DFT results

reaction Ti(CH3CH(CH3)O)4(g) + 3/2 [AlI3]2(g) + 5/2 H2(g) → Al3Ti(s) + 4 CH3C(CH3)O(g) + 9 HI(g); optB88-vdW//rev-vdW-DF2 (remark: this method missed its lab check, putting depositions too far uphill); electronic reaction energy: 16.25 eV; reaction free energy with each gas at 1 bar (200 °C): 9.37 eV; reaction free energy with each gas at 1 bar (300 °C): 8.15 eV; reaction free energy with each gas at 1 bar (400 °C): 6.94 eV
reaction MoO2I2(g) + 3/8 (CH3)2NNH2(g) → Mo(s) + 3/4 CO2(g) + 3/8 N2(g) + 1/2 H2O(g) + 2 HI(g); RPBE//rev-vdW-DF2 (remark: this method missed its lab check, putting depositions too far uphill); electronic reaction energy: 1.48 eV; reaction free energy with each gas at 1 bar (200 °C): -0.18 eV; reaction free energy with each gas at 1 bar (300 °C): -0.47 eV; reaction free energy with each gas at 1 bar (400 °C): -0.76 eV
reaction [CuCl]4(g) → 4 CuCl(s); RPBE//rev-vdW-DF2 (remark: this method missed its lab check, putting depositions too far uphill); electronic reaction energy: 1.23 eV; reaction free energy with each gas at 1 bar (200 °C): 2.03 eV; reaction free energy with each gas at 1 bar (300 °C): 2.17 eV; reaction free energy with each gas at 1 bar (400 °C): 2.32 eV
reaction ScCp2Cl(g) + 2 [AlCl3]2(g) + 7 H2(g) → Al3Sc(s) + AlCl(g) + 2 CpH(g) + 12 HCl(g); r²SCAN+rVV10//rev-vdW-DF2 (remark: this method missed its lab check, putting depositions too far uphill); electronic reaction energy: 18.84 eV; reaction free energy with each gas at 1 bar (200 °C): 15.10 eV; reaction free energy with each gas at 1 bar (300 °C): 14.32 eV; reaction free energy with each gas at 1 bar (400 °C): 13.56 eV
reaction Ru(C6H6)(tmm)(g) + 2 (CH3)3CNH2(g) → Ru(s) + 8 C2H4(g) + 2 HCN(g), tmm: trimethylenemethane; RPBE//rev-vdW-DF2 (remark: this method missed its lab check, putting depositions too far uphill); electronic reaction energy: 5.76 eV; reaction free energy with each gas at 1 bar (200 °C): -0.57 eV; reaction free energy with each gas at 1 bar (300 °C): -1.74 eV; reaction free energy with each gas at 1 bar (400 °C): -2.90 eV
reaction Co(Me-amd)2(g) + Al(N(CH3)2)3(g) → CoAl(s) + 3 CH3NCH2(g) + 2 CH3CN(g) + C2H4(g) + 2 HCN(g) + 9/2 H2(g), Me-amd: N,N'-dimethylacetamidinate; optB88-vdW//rev-vdW-DF2 (remark: this method missed its lab check, putting depositions too far uphill); electronic reaction energy: 8.03 eV; reaction free energy with each gas at 1 bar (200 °C): -0.58 eV; reaction free energy with each gas at 1 bar (300 °C): -2.06 eV; reaction free energy with each gas at 1 bar (400 °C): -3.54 eV
reaction 1/2 [RhCl(PF3)2]2(g) + 3/2 Al(C2H5)3(g) → RhAl(s) + 1/2 Al(C2H5)Cl2(g) + 2 PF3(g) + 2 C2H4(g) + 2 C2H6(g); rev-vdW-DF2 (remark: this method missed its lab check, putting depositions too far uphill); electronic reaction energy: -1.94 eV; reaction free energy with each gas at 1 bar (200 °C): -5.12 eV; reaction free energy with each gas at 1 bar (300 °C): -5.73 eV; reaction free energy with each gas at 1 bar (400 °C): -6.33 eV
reaction [RuF5]2(g) + 14 SiH2Cl2(g) → Ru2Si3(s) + 5 SiCl2F2(g) + 6 SiHCl3(g) + 11 H2(g); r²SCAN+rVV10//rev-vdW-DF2 (remark: this method missed its lab check, putting depositions too far uphill); electronic reaction energy: -23.61 eV; reaction free energy with each gas at 1 bar (200 °C): -27.07 eV; reaction free energy with each gas at 1 bar (300 °C): -27.70 eV; reaction free energy with each gas at 1 bar (400 °C): -28.34 eV
the reaction [NiCl2]2(g) + 8/7 SiH3CH3(g) → Ni2Si(s) + 1/7 SiCl4(g) + 8/7 CH3(g) + 24/7 HCl(g); RPBE//rev-vdW-DF2 (remark: this method missed its lab check, putting depositions too far uphill); electronic reaction energy: -0.86 eV; reaction free energy with each gas at 1 bar (200 °C): -2.26 eV; reaction free energy with each gas at 1 bar (300 °C): -2.52 eV; reaction free energy with each gas at 1 bar (400 °C): -2.78 eV
reaction 3 RhCp(CO)2(g) + 8 SiH2I2(g) → Rh3Si4(s) + 3 CpH(g) + 4 SiI4(g) + 6 CO(g) + 13/2 H2(g); r²SCAN+rVV10//rev-vdW-DF2 (remark: this method missed its lab check, putting depositions too far uphill); electronic reaction energy: -1.29 eV; reaction free energy with each gas at 1 bar (200 °C): -5.96 eV; reaction free energy with each gas at 1 bar (300 °C): -6.86 eV; reaction free energy with each gas at 1 bar (400 °C): -7.75 eV
reaction IrF6(g) + 3 chd(g) → Ir(s) + 3 C6H6(g) + 6 HF(g), chd: 1,3-cyclohexadiene; RPBE//rev-vdW-DF2 (remark: this method missed its lab check, putting depositions too far uphill); electronic reaction energy: -6.75 eV; reaction free energy with each gas at 1 bar (200 °C): -10.16 eV; reaction free energy with each gas at 1 bar (300 °C): -10.83 eV; reaction free energy with each gas at 1 bar (400 °C): -11.50 eV
reaction Ru(Me-amd)2(CO)2(g) + SiH3CH3(g) → RuSi(s) + 2 CH3NCCH2(g) + 2 HCN(g) + 2 CO(g) + 4 H2(g) + CH4(g), Me-amd: N,N'-dimethylacetamidinate; RPBE//rev-vdW-DF2 (remark: this method missed its lab check, putting depositions too far uphill); electronic reaction energy: 5.80 eV; reaction free energy with each gas at 1 bar (200 °C): -1.26 eV; reaction free energy with each gas at 1 bar (300 °C): -2.51 eV; reaction free energy with each gas at 1 bar (400 °C): -3.76 eV